Q: What does N12 give for the cubic GaSc2Zn(110) surface [Fm-3m] (thickness t = 7.0 Å) (remark: doubtful: it includes the strain energy of another functional's geometry)?
A: The surface energy per unit area is 1.49 J/m^2.

Task: estimate the DFT (PBEsol) result for C4N2H12Cl [P21/c].
Answer: E_form -0.32 eV/atom

Q: What does r2SCAN meta-GGA give for the (101) surface of Zr5Ti4Ir4 [I4/m] (4.0 Å film)?
A: The E_vac − E_F is 3.16 eV.

Task: estimate the TM result for N substituting for O (4-fold site) in NaC2O2 [P21/c] (12.5% N).
Answer: cell spin magnetic moment 1 Bohr magnetons and maximum local spin moment 0.396 Bohr magnetons